First-principles data

crystal  case  functional  remark  result
Si(100) (2×1) reconstructed surface with every dimer atom capped by one Cl  tricarbonyl(trimethylenemethane)ruthenium adsorbed, in-plane cell area 1.18 nm²  optB88-vdW//r2SCAN+rVV10  not checked against measurements  molecular adsorption energy (negative if bound) -0.48 eV
amorphous Al$_2$O$_3$ surface with an OH density of 7.2 nm⁻²  reaction O-H* + Si3H8 → O-SiH(SiH3)2* + H2, 1.11 nm² periodic slab, gas held at 10 Pa  transition-state theory on HSE06-D3(BJ)//r2SCAN+rVV10  r2SCAN+rVV10 missed its lab check on sticking probabilities; a higher saddle may lie on the way; an unconfirmed saddle; an upper limit; from a constrained structure, not a true saddle; includes a surface proton's move; one patch of a glass that a learned potential made; other bonds change too; the slab has a lower form  log10 of the net rate per site in s⁻¹, ignoring competing reactions (150 °C) -3.9; log10 of the net rate per site in s⁻¹, ignoring competing reactions (250 °C) -3.5; log10 of the net rate per site in s⁻¹, ignoring competing reactions (350 °C) -3.2; log10 of the net rate per site in s⁻¹, ignoring competing reactions (450 °C) -3.0
amorphous Si3N4 with 4.3 NH2 and 4.3 NH per nm², carrying the product of Ru(PhEt)(Et-chd) → Ru(PhEt)* + Et-chd  H2 adsorbed, 1.16 nm² periodic slab, gas held at 10 Pa  transition-state theory on HSE06-D3(BJ)//r2SCAN+rVV10  not checked against measurements; includes a rearrangement of the surface; one patch of a glass that a learned potential made; the precursor's own reaction is doubtful; the reference surface relaxed to a lower form; the slab has a lower form  log10 of the equilibrium fractional coverage by the intact molecule, ignoring reactions (250 °C) -6.2
clean TiN(100)  reaction [CH3O]* + Ru(tmm)(CO)3 → [CH3O]Ru(tmm)(CO)2* + CO (Ru(tmm)(CO)3 = tricarbonyl(trimethylenemethane)ruthenium) at a full inhibitor layer of trimethoxy(phenyl)silane (bound by SiPh(OMe)3 → SiC8H11O2* + CH3O*; 1.1 per nm²), in-plane cell area 1.78 nm²  rev-vdW-DF2//r2SCAN+rVV10  not checked against measurements; from a constrained structure, not a true saddle  transition-state energy (relative to the separated reactants) 1.30 eV; activation barrier (from the adsorbed state) 1.91 eV
amorphous HfO$_2$ surface with an OH density of 6.7 nm⁻²  reaction O-H* + HfCl4 → O-HfCl3* + HCl at a full inhibitor layer of 1,2-ethanedithiol (bound by ethanedithiol + OH* → C2H5S2* + H2O; 3.3 per nm²), in-plane cell area 1.19 nm²  r2SCAN+rVV10  an unconfirmed saddle; one patch of a glass that a learned potential made  Bader charge of the reacting O atom at the transition state -1.34 e; Bader charge of the reacting H atom at the transition state 0.47 e; Bader charge of the reacting Hf atom at the transition state 2.45 e; Bader charge of the reacting Cl atom at the transition state -0.61 e
bare Ru(0001) versus α-cristobalite SiO2(101) with 4.9 single silanols per nm²  initial uptake of (1-ethyl-1,4-cyclohexadiene)(ethylbenzene)ruthenium with no inhibitor, p$_{precursor}$ = 10 Pa  transition-state theory on r2SCAN+rVV10 (no better than guessing on published processes)  this method missed its lab check on sticking probabilities; first steps on ideal surfaces, not a film's selectivity; the limits are for a further step that takes 1 s or no time; this approach missed its lab check on selectivity; uptake on Ru(0001) may be too high; uptake on hydroxylated cristobalite is rough  lower limit of log10 of the uptake rate on Ru(0001) over that on hydroxylated cristobalite (150 °C) 7.5; lower limit of log10 of the uptake rate on Ru(0001) over that on hydroxylated cristobalite (250 °C) 7.3; lower limit of log10 of the uptake rate on Ru(0001) over that on hydroxylated cristobalite (350 °C) 7.1; upper limit of log10 of the uptake rate on Ru(0001) over that on hydroxylated cristobalite (150 °C) 14.1; upper limit of log10 of the uptake rate on Ru(0001) over that on hydroxylated cristobalite (250 °C) 14.9; upper limit of log10 of the uptake rate on Ru(0001) over that on hydroxylated cristobalite (350 °C) 13.4
(101) surface of α-cristobalite SiO$_2$ with 4.9 single Si-OH groups per nm²  reaction O-H* + HfCl4 → O-HfCl3* + HCl at a full inhibitor layer of (dimethylamino)trimethylsilane (bound by SiMe3(NMe2) + H* → SiC3H9* + C2H7N; 2.5 per nm²), less one molecule per cell,, in-plane cell area 1.63 nm²  r2SCAN+rVV10  not checked against measurements; from a constrained structure, not a true saddle  transition-state energy (relative to the separated reactants) -0.52 eV; activation barrier (from the adsorbed state) 0.61 eV; shift of the transition-state energy by the inhibitor (inhibited less uninhibited surface, each at its best site) 0.28 eV
pristine Mo(110)  reaction MoCl5 → MoCl4* + Cl* at a full inhibitor layer of CF3C2H4SH (bound by CF3C2H4SH → C3H4SF3* + ½ H2; 5.9 per nm²), in-plane cell area 1.54 nm²  optB88-vdW//r2SCAN+rVV10  not checked against measurements; the top may be a constrained point on the way into the layer  transition-state energy (relative to the separated reactants) 5.15 eV
pristine Ru(0001)  reaction [C7H7N]H* + Ru(EtCp)2 → [C7H7N]Ru(EtCp)* + EtCpH (Ru(EtCp)2 = bis(ethylcyclopentadienyl)ruthenium) at a full inhibitor layer of p-toluidine (bound by toluidine → C7H8N* + ½ H2; 1.9 per nm²), 1.57 nm² periodic slab, gas held at 10 Pa  transition-state theory on rev-vdW-DF2//r2SCAN+rVV10  not checked against measurements; with estimated vibrations  log10 of the rate constant of the reaction from the adsorbed state in s⁻¹ (250 °C) -12.1
bare cubic TaN(100), distorted  tricarbonyl(1,3-cyclohexadiene)ruthenium adsorbed, in-plane cell area 1.54 nm²  transition-state theory on optB88-vdW//r2SCAN+rVV10  not checked against measurements; a structure isn't fully relaxed; its electronic state is in doubt; the ideal slab's distortion is peculiar to this cell  Arrhenius activation energy of molecular desorption (250 °C) 2.89 eV; log10 of the rate constant of molecular desorption in s⁻¹ (150 °C) -12.5; log10 of the rate constant of molecular desorption in s⁻¹ (250 °C) -5.9; log10 of the rate constant of molecular desorption in s⁻¹ (350 °C) -1.4; log10 of the rate constant of molecular desorption in s⁻¹ (450 °C) 1.7
bare W(110)  reaction C8H10N* + H2 → PhNMe2 + H* at a full inhibitor layer of N,N-dimethylaniline (bound by PhNMe2 → C8H10N* + ½ H2; 2.0 per nm²), 1.48 nm² cell  rev-vdW-DF2//r2SCAN+rVV10  r2SCAN+rVV10 missed its lab check on layers' densities and losses  activation barrier (from the adsorbed state) 0.51 eV; transition-state energy (relative to the separated reactants) 0.45 eV; largest barrier from a minimum on the path itself 1.78 eV
amorphous InGaZnO$_4$ surface with an OH density of 6.9 nm⁻²  reaction O-H* + Ru(EtCp)2 → O-Ru(EtCp)* + EtCpH (Ru(EtCp)2 = bis(ethylcyclopentadienyl)ruthenium) at a full inhibitor layer of aniline (bound by aniline + OH* → C6H6N* + H2O; 4.3 per nm²), in-plane cell area 1.16 nm²  r2SCAN+rVV10  not checked against measurements; a higher saddle may lie on the way; one patch of a glass that a learned potential made; the slab has a lower form  transition-state energy (relative to the separated reactants) 3.15 eV; activation barrier (from the adsorbed state) 3.92 eV; shift of the transition-state energy by the inhibitor (inhibited less uninhibited surface, each at its best site) 2.53 eV
bare Cu(111)  HfCl4 adsorbed on a full inhibitor layer of imidazole (bound by imidazole → C3H3N2* + ½ H2; 6.1 per nm²), 1.48 nm² cell  optB88-vdW//r2SCAN+rVV10  not checked against measurements  molecular adsorption energy (negative if bound) -0.57 eV
wurtzite CoO(0001) with 5.7 bridging OH per nm² (a model of native cobalt oxide)  reaction O-H* + Hf(NMe2)4 → O-Hf(NMe2)3* + HNMe2 (Hf(NMe2)4 = tetrakis(dimethylamido)hafnium) at a full inhibitor layer of ethanol (bound by EtOH + OH* → C2H5O* + H2O; 5.7 per nm²), less one molecule per cell,, 1.40 nm² periodic slab, gas held at 10 Pa  transition-state theory on r2SCAN+rVV10  not checked against measurements; with estimated vibrations  log10 of the prefactor of the reaction from the adsorbed state in s⁻¹ (250 °C) 9.9; log10 of the rate constant of the reaction from the adsorbed state in s⁻¹ (250 °C) -4.4
bare (001) face of TiSi$_2$ in the C54 structure (Strukturbericht notation)  H2 adsorbed on a full inhibitor layer of 3-hexyne (bound by hexyne → C6H9* + H*; 2.6 per nm²), in-plane cell area 1.57 nm²  optB88-vdW//r2SCAN+rVV10  r2SCAN+rVV10 missed its lab check on layers' densities and losses; the slab has a lower form  molecular adsorption energy (negative if bound) -0.07 eV
amorphous WO3 with 4.1 OH per nm² (a model of tungsten's native oxide), carrying the product of O-H* + Mo(MeCp)(CO)2(NO) → O-Mo(CO)2(NO)* + MeCpH  reaction Mo(CO)2(NO)* + H2 → Mo(CO)(NO)(H2)* + CO, 1.46 nm² cell  rev-vdW-DF2//r2SCAN+rVV10  not checked against measurements; an approximate top, which may be no true saddle; one patch of a glass that a learned potential made; the precursor's own reaction is doubtful  transition-state energy (relative to the separated reactants) 1.10 eV
hydroxyl-covered wurtzite ZnO(0001) (bridging OH coverage 5.6 nm⁻²)  bis(ethylcyclopentadienyl)ruthenium adsorbed, 1.08 nm² periodic slab, gas held at 10 Pa  transition-state theory on HSE06-D3(BJ)//r2SCAN+rVV10  not checked against measurements; the polar slab has an unscreened field  log10 of the equilibrium fractional coverage by the intact molecule, ignoring reactions (250 °C) -3.3
amorphous TiO$_2$ surface with an OH density of 4.1 nm⁻²  TiCl4 adsorbed on a full inhibitor layer of (dimethylamino)trimethylsilane (bound by SiMe3(NMe2) + H* → SiC3H9* + C2H7N; 3.4 per nm²), in-plane cell area 1.46 nm²  transition-state theory on rev-vdW-DF2//r2SCAN+rVV10  not checked against measurements; one patch of a glass that a learned potential made; with estimated vibrations  Arrhenius activation energy of molecular desorption (250 °C) 0.64 eV; log10 of the rate constant of molecular desorption in s⁻¹ (150 °C) 10.7; log10 of the rate constant of molecular desorption in s⁻¹ (250 °C) 12.2
amorphous MoO3 with 4.1 OH per nm² (a model of molybdenum's native oxide), carrying the product of Ru(PhEt)(Et-chd) → Ru(PhEt)* + Et-chd  reaction Ru(PhEt)* + H2 → Ru(H2)* + PhEt, 1.46 nm² cell, gas at 10 Pa  transition-state theory on rev-vdW-DF2//r2SCAN+rVV10  not checked against measurements; a lower path may exist; from a constrained structure, not a true saddle; its electronic state is in doubt; one patch of a glass that a learned potential made; the precursor's own reaction is doubtful; with estimated vibrations  log10 of the reaction probability per collision (250 °C) -8.9
hydroxylated hexagonal La$_2$O$_3$(0001) (10.0 OH/nm²)  MoO2Cl2 adsorbed on a full inhibitor layer of aniline (bound by aniline + OH* → C6H6N* + H2O; 3.3 per nm²), less one molecule per cell,, in-plane cell area 1.20 nm²  r2SCAN+rVV10  not checked against measurements; includes a rearrangement of the surface; the slab has a lower form; the surface has many forms, and lower ones may exist  molecular adsorption energy (negative if bound) -1.66 eV